crystal & space group & method & bulk elastic modulus [GPa] \\
\hline
OsV$_{2}$N$_{6}$H$_{6}$ & P6$_{3}$/mcm & r2SCAN+rVV10 & 85 \\
Cs2Cd3Te4 & Ibam & r2SCAN & 17 \\